1. HfO2 in Pca21, La on Hf's site next to Mg on Hf's site, charge 0, spin 1/2, about C1 symmetry, nucleus: Hf with 7 O at 2.05 to 2.22 Å, 2.17 Å from the atom with the most spin: r2SCAN on HSE06 geometries (remark: the electron may be partly the host's own; the isotropic part lacks core polarization) ¹⁷⁷Hf Fermi contact hyperfine interaction -16.1 MHz, axial part (A∥ − A$_{iso}$)/2 of the ¹⁷⁷Hf hyperfine tensor 0.59 MHz